Computed values

vdW-DF-cx gives a neutral Se vacancy (next to 1 Nb and 2 Ta) in TaNb2WSe8 [Pmm2] (24-atom cell) an electronic density of states near the Fermi level (within about 0.4 eV) of 0.447 states/eV per atom. HSE06 gives the (0 0 1) face of NiVGe [P2₁/m, monoclinic] (13.4 Å thin film) an electronic density of states near the Fermi level (within about 0.2 eV) of 0.429 states/eV per atom.